DFT results

TiSi2O6 (space group C2, monoclinic), under biaxial strain of -0.75% in the (001) plane; HSEsol; calculated minimum direct band gap: 5.999 eV